Computed values

Calculations on a substitutional N impurity at the O site paired with a substitutional Ti impurity at the Hf site in monoclinic HfO2 (charge +2, spin 1/2, on the O site with 3 Hf at a mean 2.08 Å, about C1 symmetry, nucleus: Hf with 7 O at 2.02 to 2.25 Å, 3.04 Å from the atom with the most spin) with r2SCAN on HSE06 geometries yield a net spin within the atom's Voronoi cell of 0.011 electrons.